DFT results

r²SCAN gives hexagonal Sc3Ru3SiP2 (space group P-62m) a density of 6.47 g/cm³, an energy above competing phases of -78 meV/atom, a cohesive energy of 5.97 eV/atom and a states at Fermi level of 0.27 per eV per atom.

r²SCAN gives tetragonal TiGeO4 (space group P-42_1m) a density of 5.17 g/cm³, an energy above competing phases of 49 meV/atom and a cohesive energy of 5.84 eV/atom.